DFT results

At the MS1 level, O substituting for F in LaSF [P-6m2] (1 in 18) (remark: doubtful: it includes the strain energy of another functional's geometry) shows a ΔE_sub of 2.6 eV.